Calculated properties

[HSE06] Cu2ZnSiTe3S (P1), window: 150 450: dominant Raman peak position (HSE06, 150–450 cm⁻¹ window) = 221 cm⁻¹, Raman scattering efficiency of the strongest peak in the 150–450 cm⁻¹ range (HSE06) = 3349.1 10⁻⁹ per cm and steradian, sum of HSE06 scattering efficiencies of all Raman peaks from 150 to 450 cm⁻¹ excluding longitudinal optical phonons = 6817.7 10⁻⁹ per cm and steradian, Raman area ratio A_peak/A_total (strongest peak within 150–450 cm⁻¹ over full spectrum, HSE06) = 36 %, frequency of the highest optical mode at Γ calculated with the HSE06 hybrid functional, neglecting LO–TO splitting = 441 cm⁻¹